[DFT-r2SCAN] FeTaZr (Amm2, no. 38): Zr 4d PDOS per atom integrated over occupied states = 3.1, centre of gravity of the occupied Zr 4d states with respect to the Fermi energy = -1.72 eV, Ta 5d PDOS per atom integrated over occupied states = 4.1, centre of gravity of the occupied Ta 5d states with respect to the Fermi energy = -1.94 eV, Fe 3d PDOS per atom integrated over occupied states = 6.7, centre of gravity of the occupied Fe 3d states with respect to the Fermi energy = -2.31 eV
[DFT-r2SCAN] MoPd4 (I4/m, no. 87): stiffness matrix element C16 = -30.8 GPa